Simulation summary

* a-Al2O3 surface, F surface density 7.2 nm⁻², reaction Al* + 3 F* + 3 SiI4(g) → Al vacancy + AlI3(g) + 3 SiFI3(g) at a top Al atom (originally bonded to 2 O and 2 F), periodic surface cell, 1.11 nm² in area: ωB97M-V//r²SCAN+rVV10 (remark: r2SCAN+rVV10 missed its lab check on which materials etch; one patch of a glass that a learned potential made; the surface is metastable, as it has a lower form) overall reaction energy per atom removed 2.40 eV
* non-crystalline AlF3, reaction Al* + 3 F* + HNMe2(g) → Al vacancy + AlF2(NMe2)(g) + HF(g) at a top Al atom (originally bonded to 5 F), periodic surface cell, 1.39 nm² in area: rev-vdW-DF2//r²SCAN+rVV10 (remark: r2SCAN+rVV10 missed its lab check on which materials etch; one site of one small amorphous model) overall reaction energy per atom removed 4.53 eV